DFT results

compound & space group & theory & result \\
\hline
HfWSe4 & P2/m, #10 & revTPSS & DOS within ~0.2 eV of EF 0.526 states/eV per atom \\
NbIr2Fe & Cmcm, #63 & MACE-MPA-0 (machine-learned potential) & VRH shear modulus G 112.8 GPa; isotropic Young's modulus in the Voigt–Reuss–Hill (VRH) scheme 296.0 GPa; Poisson's ratio (Voigt–Reuss–Hill average) 0.312; longitudinal acoustic velocity (polycrystalline average) 5.184 km/s; aggregate shear-wave velocity VS 2.710 km/s; elastic-constant Debye temperature TD 370.9 K \\